DFT results

2H-aluminum nitride, Ti incorporated on the Al sublattice complexed with O incorporated on the N sublattice, charge 0, spin 1, about Cs symmetry, nucleus: Al with 4 N at 1.84 to 1.91 Å, 3.15 Å from the atom with the most spin, mean of 2 alike by PBEsol on HSE06 geometries (remark: the sign means little, as η is near 1) → ²⁷Al quadrupolar coupling constant -3.00 MHz
α-alumina, O vacancy complexed with Ca incorporated on the Al sublattice, charge +2, spin 1/2, about C1 symmetry, nucleus: Al with 6 O at 1.85 to 1.95 Å, 1.94 Å from the atom with the most spin by DD-PBE0 on HSE06 geometries → ²⁷Al quadrupolar coupling constant 5.43 MHz, integrated spin magnetization in the atom's Voronoi volume -0.005 electrons